Simulation summary

TlLa₂CuSe₄ (space group #63)
functional: r2SCAN+rVV10
cell volume per atom: 28 A^3/atom

Sc₂ZrRh₄Zn (space group #166)
functional: r²SCAN
unscreened Drude plasma frequency ħω_p: 3.50 eV
minimum unscreened plasma energy over polarizations: 3.42 eV
lowest bulk plasmon energy: 12.40 eV
negative of the ratio of the real to the imaginary part of the permittivity at 633 nm: 0.11
solar energy absorption of an opaque layer: 44 %
visible transmittance T_vis at a film thickness of 10 nm: 38 %

Rh5PtGa4 (space group P4/mmm)
functional: r²SCAN
interband part of Im ε(ω) at a photon energy of 3 eV: 13
interband part of Im ε(ω) at a photon energy of 5 eV: 5.2

HgGa₂Cl₈ (space group #12)
functional: r2SCAN+rVV10
formation energy: -1.2 eV/atom